First-principles data

amorphous Ga-Zn-O with Ga:Zn = 1:5, O atom (neighbours Zn at 1.95 Å (which has 4 O), Zn at 2.00 Å (4 O), Zn at 2.01 Å (4 O), Zn at 2.02 Å (4 O)), melt-quench model no. 3, without defects, 1 eV smearing, energy calibration from the experimental ZnO peak position
functional: r²SCAN with half a core hole
remark: not checked against measurements; a learned potential made the glass
peak cross-section of the O K-edge absorption (1st of 4 peaks): 1.11 Mb
peak cross-section of the O K-edge absorption (2nd of 4 peaks): 1.12 Mb
peak cross-section of the O K-edge absorption (3rd of 4 peaks): 0.59 Mb
peak cross-section of the O K-edge absorption (4th of 4 peaks): 0.54 Mb

amorphous Ga-Zn-O with Ga:Zn = 2:1, O atom (neighbours Ga at 1.87 Å (which has 4 O), Ga at 1.88 Å (5 O), Zn at 1.96 Å (3 O)), melt-quench model no. 4, without defects, 1 eV smearing, energy calibration from the experimental ZnO peak position
functional: r²SCAN with a full core hole
remark: not checked against measurements; a learned potential made the glass
peak cross-section of the O K-edge absorption (1st of 2 peaks): 1.25 Mb
peak cross-section of the O K-edge absorption (2nd of 2 peaks): 1.00 Mb

amorphous multicomponent oxide with In, Ga and Zn cations in a mole ratio of 1:3:6, O atom (neighbours Ga at 1.81 Å (which has 4 O), Zn at 1.92 Å (5 O), Zn at 1.94 Å (4 O)), melt-quench model no. 6, without defects, 1 eV smearing, energy calibration from the experimental ZnO peak position
functional: LAK with a full core hole on r²SCAN geometries
remark: not checked against measurements; a learned potential made the glass
peak cross-section of the O K-edge absorption (1st of 3 peaks): 1.07 Mb
peak cross-section of the O K-edge absorption (2nd of 3 peaks): 1.01 Mb
peak cross-section of the O K-edge absorption (3rd of 3 peaks): 0.44 Mb

amorphous In-Zn-O with In:Zn = 1:2, mean spectrum of 8 random O atoms, melt-quench model no. 5, without defects, 1 eV smearing, energy calibration from the experimental ZnO peak position
functional: r²SCAN with a full core hole
remark: not checked against measurements; a learned potential made the glass
peak cross-section of the O K-edge absorption (1st of 2 peaks): 0.87 Mb
peak cross-section of the O K-edge absorption (2nd of 2 peaks): 0.77 Mb

low-density amorphous InGaZnO₄ (4.75 g/cm³), O atom (neighbours Ga at 1.81 Å (which has 3 O), Ga at 1.91 Å (4 O), In at 2.22 Å (5 O); 3.14 Å from the defect) at an O vacancy (charge +2; the missing O was bonded to 1 In and 1 Ga; nearest metals In at 2.4 Å, Ga at 2.5 Å, In at 3.0 Å, Ga at 3.3 Å and Zn at 3.3 Å), broadened by 1 eV, energy scale aligned to the experimental peak of ZnO
functional: r²SCAN with a full core hole
remark: not checked against measurements; a learned potential made the glass; includes a lasting rearrangement of the glass
peak cross-section of the O K-edge absorption (1st of 2 peaks): 1.43 Mb
peak cross-section of the O K-edge absorption (2nd of 2 peaks): 0.74 Mb

amorphous multicomponent oxide with In, Ga and Zn cations in a mole ratio of 1:4:1, O atom (neighbours Ga at 1.87 Å (which has 4 O), Ga at 1.90 Å (5 O), Zn at 2.00 Å (4 O)), melt-quench model no. 4, without defects, 1 eV smearing, energy calibration from the experimental ZnO peak position
functional: r²SCAN with half a core hole
remark: not checked against measurements; a learned potential made the glass
peak cross-section of the O K-edge absorption (1st of 3 peaks): 1.09 Mb
peak cross-section of the O K-edge absorption (2nd of 3 peaks): 1.14 Mb
peak cross-section of the O K-edge absorption (3rd of 3 peaks): 0.43 Mb

amorphous In-Zn-O with In:Zn = 2:1, O atom (neighbours Zn at 2.00 Å (which has 4 O), In at 2.07 Å (6 O), In at 2.15 Å (6 O), Zn at 2.16 Å (5 O)), melt-quench model no. 8, without defects, 1 eV smearing, energy calibration from the experimental ZnO peak position
functional: r²SCAN with half a core hole
remark: not checked against measurements; a learned potential made the glass
peak cross-section of the O K-edge absorption (1st of 3 peaks): 0.81 Mb
peak cross-section of the O K-edge absorption (2nd of 3 peaks): 1.16 Mb
peak cross-section of the O K-edge absorption (3rd of 3 peaks): 0.39 Mb